GLLB-SC run on Mo4Se2STe5 (space group Cm) finished: calculated bandgap energy = 0.70 eV
r²SCAN+rVV10 run on HgSn3Pb2Te6 (space group P-1, #2) finished: near-Fermi-level density of states (DOS, window half-width ≈ 0.4 eV) = 0.294 states/eV per atom
DFT (LDA) run on In2YRbI6 (space group R3, #146), neutral vacant I site (2-fold site), 30-atom cell, μi = μi(pure element) (remark: doubtful: it includes the strain energy of another functional's geometry) finished: formation energy E_f = 3.57 eV
PBEsol+DMFT run on Co5Hf (space group F-43m, #216) finished: largest local d moment surviving at long times in the paramagnet = 1.363 μB, maximum short-time (τ = 0) d-shell moment = 1.762 μB
hybrid DFT (HSE06) run on Cr3Nb2C2 (space group C2/m, #12) finished: E_form = 0.18 eV atom⁻¹
DFT (r2SCAN) run on Ni4Co3Fe8Mn (space group P4mm, #99), Ge dopant on a Ni site (site 4 of 4), x_Ge = 12.5% finished: near-Fermi-level density of states (DOS, window half-width ≈ 0.4 eV) = 0.752 states/eV per atom, electron spin polarization in an energy window around EF = -45.61 %, net magnetic moment of the simulation cell (spin only) = 63.08 μB, largest on-site spin moment = 2.964 μB
HISS run on Pd4Ca2Ge3Si (space group C222, #21), Zr dopant on a Ca site, substitution level 1/6 finished: near-Fermi-level density of states (DOS, window half-width ≈ 0.4 eV) = 0.338 states/eV per atom
DFT (PBEsol) run on YRu2GeP (space group I4mm), neutral Y vacancy, 25-atom cell, from the pure elements finished: formation energy E_f = 4.43 eV
DFT (PBEsol) run on PdRuYLa (space group F-43m, #216) finished: elastic stiffness coefficient c44 = 21.60 GPa, ν_VRH = 0.394, longitudinal sound speed in the polycrystalline material = 3.934 km/s, transverse acoustic velocity vT in polycrystalline form = 1.644 km/s, elastic-constant Debye temperature TD = 200.2 K
hybrid DFT (HSE06) run on BaB2SnO6 (space group R-3), Pb substituting for Sn, 1 in 4 (remark: doubtful: it includes the strain energy of another functional's geometry) finished: substitution energy = 2.96 eV
PET-MAD-S 1.6 (machine-learned potential) run on PtMo4Ta5 (101) surface (space group P4/mmm, #123), 12.6 Å thick layer finished: specific surface energy = 3.21 J m-2
HSE06+D3(BJ) run on AgNb2F12 (space group P-1, #2), freestanding sheet, thickness 1 layer finished: near-Fermi-level density of states (DOS, window half-width ≈ 0.2 eV) = 0.373 states/eV per atom
DFT (PBEsol) run on Bi2CoSc3Zr2Hf (space group Amm2, #38) finished: near-Fermi-level density of states (DOS, window half-width ≈ 0.4 eV) = 0.903 states/eV per atom, energy of mixing ΔE_mix (reference states: Hf4Zr2CoBi2 and Zr2Sc4CoBi2, both in space group Amm2) = 40.97 meV per atom
DFT (PBEsol) run on Zr5Sc3N8 (space group R-3m, #166) finished: near-Fermi-level density of states (DOS, window half-width ≈ 0.4 eV) = 0.267 states/eV per atom
DFT (PBEsol) run on PdTi8Si2Sb4 (space group C2, #5), neutral antisite Pd on the Sb sublattice, 30-atom cell, μi = μi(pure element) (remark: doubtful: it relaxed to a cell whose proportions differ from the given one's by over 8%) finished: formation energy E_f = 1.56 eV
hybrid DFT (HSE06) run on B4CO4 (110) surface (space group I-4, #82), 4.0 Å thick layer finished: calculated minimum direct energy gap = 5.522 eV
DFT (PBEsol) run on Ge2Si2C (010) surface (space group Cm, #8), 5.4 Å thick layer finished: work function Φ = 5.03 eV
vdW-DF-C09 run on In3AlGa2P6 (space group Cm) (remark: doubtful: it includes the strain energy of another functional's geometry) finished: energy of mixing ΔE_mix (reference states: InGaP2 and InAlP2, both in space group Cm) = 0.432 meV per atom
mTASK run on ZnTe (space group R-3m, #166), freestanding sheet, 3 monolayers finished: electron band mass = 0.12 m_0
r²SCAN+SOC run on Cu4AgLi3Ba4As8 (space group I-42m, #121) finished: near-Fermi-level density of states (DOS, window half-width ≈ 0.4 eV) = 0.377 states/eV per atom
DFT (r2SCAN) run on wurtzite MgSe (space group P63mc), Ir substituting for Mg, 1 in 36 finished: net magnetic moment of the simulation cell (spin only) = 3 μB, largest on-site spin moment = 1.737 μB
PET-MAD-S 1.6 (machine-learned potential) run on Cu6ZnGa (space group P-6m2), Li substituting for Ga, 1 in 6 finished: substitution energy = 0.36 eV
hybrid DFT (HSE06) run on TiAg2MgSe4 (100) surface (space group I-4, #82), 14.8 Å thick layer finished: EA = 4.93 eV
HSEsol+SOC run on Be17Zr2 (space group R-3m) finished: near-Fermi-level density of states (DOS, window half-width ≈ 0.4 eV) = 0.137 states/eV per atom